Simulation summary

DFT-PBEsol predicts that RbPbSbCl6 in P312 has a formation energy of -1.27 eV per atom.

DFT (r2SCAN) gives barium cadmium bismuth antimonide (Ba2Cd6BiSb) in Amm2 a formation energy of -0.50 eV per atom.

DFT (LDA) gives Sn3Ge2CPb2 in R3m a formation energy of 0.52 eV per atom.

PET-OMat-S (machine-learned potential) gives calcium nickel palladium silicide (CaNiPdSi2) in I-4m2 a formation energy of -0.69 eV per atom.

LAK gives La3In2 in Immm (remark: doubtful: it includes the strain energy of another functional's geometry) a formation energy of -0.54 eV per atom.

r2SCAN+rVV10 gives TaNb2SiC4 in P3m1 a formation energy of -0.04 eV per atom.

hybrid DFT (HSE06) gives Ba2Sb2O7 in Imma a formation energy of -2.07 eV per atom.

PET-MAD-S 1.6 (machine-learned potential) gives calcium magnesium phosphide (CaMg2P2) in P-3m1 a formation energy of -1.15 eV per atom.

MACE-MPA-0+D3(BJ) (machine-learned potential) gives barium indium bismuth oxide (Ba2InBiO6) in Fm-3m a formation energy of -2.14 eV per atom.

MACE-MPA-0 (machine-learned potential) gives Ta2W2CN3 in Pmm2 a formation energy of -0.52 eV per atom.

hybrid DFT (HSE06) predicts that NaO4Cl in I-42m has a formation energy of -0.61 eV per atom. Measurements on NaO4Cl (Cmcm) find a formation enthalpy of -378 kJ/mol.

PET-OMAD-S (machine-learned potential) gives MgLu3C in Pm-3m a formation energy of -0.27 eV per atom.